Calculated properties

water-mediated, AcOH-assisted scission of the Si–N bond in Si(NH$_2$)$_3$–N(SiH$_3$)$_2$ (silicon nitride cluster model) in aqueous solution, 3 further explicit waters, etchant at 1 mol/L, associative path
functional: ωB97M-V/C-PCM//B3LYP-D4
remark: this method missed its lab check; the change with temperature is unreliable; probably overstates the barrier, as another protonated group would leave first; ωB97M-V's Si-N barriers are far below those from measured etch rates
decadic logarithm of the Eyring–Polanyi rate per bond in s⁻¹ at 80 °C with etchant at 1 mol dm⁻³: 4.1

GaAlAs$_2$:S (P-4m2, [S] = 6.8×10²⁰ cm⁻³, 3.12% of As sites), ordered alloy, periodic array of neutral dopants, at the undoped r2SCAN lattice, no spin-orbit coupling
functional: HSE06 on r²SCAN geometries
remark: not checked against measurements
electron–dopant scattering potential (rms matrix element × cell volume) for states 1.11 Å⁻¹ apart and 0.00 eV from the band edge: 110 eV Å³

amorphous Ga$_2$O$_3$, Ga atom (bonded to 4 O; 3.01 Å from the defect) at an O vacancy holding one H (charge +1; as H on metal; the missing O was bonded to 3 Ga; nearest metals Ga at 1.7 Å, Ga at 2.1 Å, Ga at 2.3 Å, Ga at 3.3 Å and Ga at 3.3 Å)
functional: DFT-r2SCAN
remark: such values missed their lab check; a learned potential made the glass
⁷¹Ga quadrupole coupling constant (C_Q): -14.9 MHz
EFG asymmetry parameter η: 0.72

the aqueous cleavage of the Ge-N bond of GeF3-NH2 (a cluster model of the oxidised surface of a nitride of Ge) by F⁻, 3 further explicit waters, etchant at 1 mol/L, associative path
functional: DLPNO-CCSD(T)/CBS//B3LYP-D4 plus ωB97M-V/SMD solvation
remark: this method missed its lab check
activation free energy at 25 °C (largest rise from the reactants or any earlier minimum): 65.5 kJ/mol
decadic logarithm of the Eyring–Polanyi rate per bond in s⁻¹ at 25 °C with etchant at 1 mol dm⁻³: 1.3